Relaxed structures from a DFT study of these cases:
- an O vacancy with added F near the interface of Al2O3 on GaN(0001)
- an O vacancy near the interface of Al2O3 on GaN(0001)

They can include metastable forms and reference structures, such as a clean host or a free molecule. Learned potentials proposed many of the starting structures, and made any amorphous part.

A periodic cell (Al52Ga75H4N75O79), relaxed in r2SCAN:
285
Lattice="11.4785 0 0 -0.4415 11.47 0 -0.3313 -0.3754 23.6772" pbc="T T T"
N 3.44 0.902 0.006
N 7.893 5.493 0.049
N 8.763 2.454 0.134
N 2.545 3.99 0.064
N 10.974 4.778 0.141
N 6.983 8.547 0.147
N 3.921 9.372 0.107
N 6.557 0.176 0.229
N 0.353 1.682 0.194
N 4.764 6.26 0.167
N 1.704 7.054 0.23
N 10.068 7.824 0.276
N 9.18 10.874 0.262
Ga 5.184 1.483 0.693
Ga 2.164 2.194 0.722
Ga 7.383 3.74 0.696
Ga 2.56 10.608 0.711
Ga 8.324 0.717 0.847
Ga 10.496 3 0.787
Ga 4.323 4.473 0.756
Ga 1.251 5.24 0.796
Ga 9.598 6.004 0.815
Ga 6.574 6.747 0.769
Ga 3.502 7.591 0.782
Ga 0.363 8.352 0.815
Ga 5.673 9.822 0.793
Ga 10.99 11.32 0.776
Ga 8.703 9.074 0.874
N 5.197 1.443 2.671
N 2.119 2.202 2.682
N 10.513 2.969 2.733
N 7.406 3.728 2.687
N 4.314 4.488 2.715
N 1.241 5.261 2.737
N 6.541 6.783 2.73
N 3.448 7.567 2.729
N 5.654 9.852 2.74
N 2.551 10.617 2.685
N 10.965 11.369 2.726
N 8.3 0.686 2.774
N 9.624 6.013 2.76
N 0.365 8.326 2.753
N 8.734 9.086 2.799
Ga 3.44 0.929 3.337
Ga 5.648 3.216 3.342
Ga 6.518 0.177 3.362
Ga 0.36 1.689 3.361
Ga 8.734 2.478 3.376
Ga 2.557 3.976 3.368
Ga 10.955 4.749 3.39
Ga 7.849 5.5 3.369
Ga 4.768 6.277 3.35
Ga 1.687 7.045 3.381
Ga 10.07 7.802 3.388
Ga 6.962 8.569 3.395
Ga 3.878 9.355 3.36
Ga 0.808 10.107 3.389
Ga 9.191 10.877 3.393
N 6.516 0.177 5.312
N 3.425 0.932 5.298
N 0.346 1.689 5.318
N 8.737 2.466 5.332
N 5.642 3.223 5.3
N 2.54 3.982 5.323
N 10.944 4.746 5.343
N 7.848 5.515 5.321
N 4.758 6.289 5.306
N 1.667 7.039 5.331
N 10.064 7.803 5.337
N 6.964 8.585 5.341
N 3.869 9.352 5.314
N 0.787 10.101 5.335
N 9.183 10.876 5.342
Ga 5.186 1.444 5.949
Ga 4.314 4.5 5.93
Ga 11.391 -0.091 5.983
Ga 8.284 0.676 5.964
Ga 2.104 2.197 5.973
Ga 10.506 2.961 5.981
Ga 7.403 3.736 5.962
Ga 1.224 5.261 5.99
Ga 9.612 6.021 5.971
Ga 6.526 6.795 5.954
Ga 3.431 7.565 5.951
Ga 0.346 8.315 5.98
Ga 8.743 9.084 5.971
Ga 5.633 9.867 5.96
Ga 2.547 10.624 5.968
N -0.084 -0.102 7.935
N 8.275 0.665 7.919
N 5.167 1.452 7.897
N 2.087 2.2 7.934
N 10.504 2.953 7.943
N 7.399 3.739 7.914
N 4.303 4.512 7.873
N 9.601 6.018 7.922
N 6.528 6.813 7.901
N 3.416 7.571 7.901
N 0.34 8.305 7.932
N 8.754 9.079 7.921
N 5.622 9.882 7.909
N 2.531 10.625 7.917
N 1.207 5.262 7.959
Ga 8.722 2.449 8.545
Ga 5.615 3.234 8.518
Ga 2.559 3.983 8.544
Ga 4.755 6.299 8.5
Ga 6.965 8.617 8.523
Ga 3.857 9.357 8.548
Ga 6.491 0.201 8.574
Ga 3.415 0.929 8.577
Ga 0.333 1.664 8.614
Ga 10.899 4.749 8.59
Ga 7.835 5.53 8.562
Ga 1.667 7.055 8.585
Ga 10.062 7.785 8.591
Ga 0.785 10.076 8.594
Ga 9.182 10.871 8.562
N 5.596 3.26 10.45
N 4.758 6.321 10.425
N 6.446 0.254 10.532
N 3.379 0.928 10.532
N 8.711 2.451 10.485
N 2.577 3.986 10.501
N 7.802 5.539 10.527
N 10.064 7.752 10.548
N 6.966 8.671 10.457
N 3.841 9.367 10.491
N 0.794 10.014 10.547
N 9.194 10.875 10.5
N 0.313 1.628 10.605
N 10.866 4.746 10.57
N 1.681 7.034 10.568
Ga 7.364 3.725 11.043
Ga 1.211 5.226 11.034
Ga 10.452 2.927 11.139
Ga 4.343 4.567 11.103
Ga 6.488 6.87 11.07
Ga 3.468 7.583 11.116
Ga 8.757 9.104 11.089
Ga 5.608 9.921 11.099
Ga 8.261 0.657 11.167
Ga 5.1 1.538 11.205
Ga 2.09 2.216 11.162
Ga 2.521 10.611 11.185
Ga 9.523 6.023 11.292
Ga 0.332 8.248 11.274
Ga -0.533 11.254 11.252
H 8.315 0.538 12.689
O 6.537 7.375 12.836
O 7.256 3.402 12.869
O 1.136 5.059 12.877
O 3.819 7.497 12.928
O 9.043 8.935 12.915
O 5.276 9.965 12.92
O 4.662 2.036 12.973
O 1.802 2.461 12.986
O 4.697 4.81 12.959
O -0.265 10.618 13.015
O 10.356 3.043 13.064
O 2.521 10.84 13.068
O 9.018 6.138 13.161
O 0.242 7.867 13.194
Al 8.091 7.663 13.65
Al 5.563 3.366 13.769
Al 0.5 3.586 13.778
Al 5.257 8.352 13.844
Al 8.677 2.948 13.862
Al 3.962 6.086 13.999
Al 0.838 6.395 14
Al 4.083 10.816 13.99
Al 10.539 9.178 14.067
Al 1.063 11.191 14.203
Al 2.895 2.39 14.405
O 8.521 1.34 14.638
O 0.248 0.881 14.867
O -0.287 5.222 14.855
O 2.39 6.259 14.899
O 6.961 8.626 14.854
O 5.443 0.454 15.01
O 4.1 3.584 15.046
Al 9.349 5.757 14.952
O 4.148 9.355 15.025
O 5.089 6.864 15.085
O 9.74 7.651 15.117
Al 10.014 0.534 15.195
O 2.97 0.765 15.188
O 6.62 2.992 15.225
O 8.963 4.022 15.182
O 9.396 10.268 15.155
O 1.371 3.111 15.31
O 0.68 9.822 15.309
Al 6.94 1.175 15.562
O 7.523 5.946 15.649
Al 7.956 9.651 15.956
Al 6.529 7.338 16.144
Al 7.455 4.22 16.287
Al 0.549 1.855 16.417
Al 4.406 0.817 16.52
O 7.231 11.12 16.538
O 10.221 1.46 16.672
Al -0.182 4.978 16.657
Al 2.349 6.473 16.684
Al 4.013 9.076 16.73
Al 4.301 3.9 16.775
O 9.714 5.835 16.937
Al 9.723 7.668 17.02
Al 0.577 10.15 17.033
O 0.691 6.367 17.091
O 8.028 8.263 17.056
O 6.085 1.439 17.195
O 2.774 8.008 17.334
O 3.727 2.32 17.404
O 5.91 4.49 17.371
O 5.426 8.115 17.372
O 1.174 0.509 17.501
O 0.034 3.419 17.491
O 3.196 5.116 17.491
O 10.644 9.147 17.488
O 3.93 10.724 17.462
O 8.532 3.806 17.764
Al 9.615 2.437 17.974
Al 7.14 0.406 18.064
O 1.588 9.89 18.546
O 8.516 1.208 18.743
Al 9.072 5.374 18.653
O 9.733 7.243 18.971
Al 5.097 7.691 19.057
Al 3.548 2.379 19.18
Al 5.953 4.684 19.177
Al 10.194 9.243 19.235
Al 1.505 -0.051 19.285
Al 4.035 10.677 19.34
O 5.866 10.869 19.253
O 10.681 2.102 19.435
Al 0.314 3.478 19.397
O 2.162 3.537 19.394
O 10.718 4.94 19.375
Al 2.957 5.272 19.38
O 4.685 6.011 19.419
Al 2.003 8.364 19.424
O 8.626 10.159 19.386
O 3.259 0.651 19.507
O 1.704 6.541 19.531
O -0.643 10.954 19.518
O 3.829 8.847 19.551
Al 9.844 0.476 19.695
O 4.965 3.29 19.728
O 7.577 5.23 19.698
Al -0.146 6.637 19.772
O 6.521 8.12 19.945
Al 7.047 9.747 19.89
O 0.148 8.444 20.024
O 1.601 -0.254 21.198
O 0.539 3.634 21.305
O 3.114 5.069 21.288
O 3.958 10.701 21.297
O 9.331 0.637 21.428
O 6.762 2.055 21.39
O 2.056 8.63 21.377
O 3.463 2.273 21.497
O 10.778 6.28 21.52
Al 5.32 2.962 21.641
O 8.988 3.842 21.58
O 5.858 4.782 21.573
Al 7.641 5.136 21.66
O 8.036 6.919 21.724
O 4.862 7.626 21.748
O 10.013 9.223 21.66
Al 0.525 9.548 21.688
O 7.213 9.784 21.659
Al 3.159 0.464 21.758
Al 8.374 2.124 21.931
Al 2.251 3.619 21.852
Al 10.62 4.512 21.95
Al 6.648 8.069 21.883
Al 3.675 9.005 21.879
Al 4.51 5.892 21.983
Al 9.651 7.5 22.126
Al 8.773 10.463 22.119
H 0.003 1.288 22.849
H 6.261 -0.213 22.885
H 1.365 6.712 22.886
N 5.282 2.869 23.668
N 0.476 9.693 23.67
